Computed values

InGaRu2O6 [R32] | r²SCAN | net spin moment 0.0 μB/atom
monoclinic BeGe2P2 [C2, monoclinic] | r2SCAN+rVV10 | net spin moment 0.0 μB/atom
hexagonal CrB2 [P63/mmc, hexagonal] | r²SCAN | net spin moment 0.0 μB/atom
cubic CaCu3Ni2W2O12 [Pn-3, cubic] | r2SCAN+U | net spin moment 0.0 μB/atom
orthorhombic Li2Au5Al [Pbam, orthorhombic] | r²SCAN | net spin moment 0.0 μB/atom
monoclinic Cu3NiO6 [C2/m, monoclinic] | HSE06 | net spin moment 0.0 μB/atom
orthorhombic YVCo3 [Pmmn, orthorhombic] | r²SCAN | net spin moment 0.0 μB/atom
monoclinic CuCo2O4 [P21/c, monoclinic] | r2SCAN+U | net spin moment 0.0 μB/atom
MoTcC2 [R-3m] | r²SCAN | net spin moment 0.0 μB/atom
monoclinic WCuSi [C2/m, monoclinic] | r²SCAN | net spin moment 0.0 μB/atom
Co4Ni4Zn [I4/mmm] | r²SCAN | net spin moment 1.1 μB/atom
rhombohedral InTaO [R-3m, rhombohedral] | r²SCAN | net spin moment 0.0 μB/atom
MnCuZnP2 [P2/m] | r2SCAN+rVV10 | net spin moment 0.8 μB/atom
LiGaSn2P4 [I-4] | HSE06 | net spin moment 0.0 μB/atom
triclinic YWSbO7 [P-1, triclinic] | r2SCAN+rVV10 | net spin moment 0.0 μB/atom
trigonal Sc2TaWFe8 [P3m1, trigonal] | r²SCAN | net spin moment 1.3 μB/atom
tetragonal BaHf5Sn3 [P4/mmm, tetragonal] | r²SCAN (remark: the magnetic order is undecided) | net spin moment 0.1 μB/atom
tetragonal Pm3Ag2 [P4/mmm, tetragonal] | r²SCAN (remark: 4f moments left out) | net spin moment 0.0 μB/atom
orthorhombic Y4B [Pmmn, orthorhombic] | r²SCAN (remark: the magnetic order is undecided) | net spin moment 0.4 μB/atom
trigonal WNi3Cu2 [P-3m1, trigonal] | r²SCAN | net spin moment 0.0 μB/atom
Cu3WO5 [P21/m] | r2SCAN+U | net spin moment 0.0 μB/atom
orthorhombic IrCuZn3 [Cmmm, orthorhombic] | r²SCAN | net spin moment 0.0 μB/atom
La6Gd2O11 [P63mc] | r²SCAN | net spin moment 0.0 μB/atom
tetragonal Tc4Os3Al [P4/mmm, tetragonal] | r²SCAN | net spin moment 0.0 μB/atom